Compound & Symmetry & System & Theory & Calculated bandgap energy [eV] \\
\hline
SrNiSi & P4/nmm & +0.5% biaxial strain in the (001) plane & HSE06 & 0.0 \\